Formula	Space group	Functional	Result
monoclinic zirconium tantalum niobium nitride Zr<sub>4</sub>TaNbN<sub>6</sub>	No. 6	r²SCAN	density 8.67 g/cm³; cohesive energy 7.19 eV/atom; states at Fermi level 0.066 per eV per atom
tetragonal Be<sub>4</sub>BP	No. 141	HSE06	calculated band gap 0.13 eV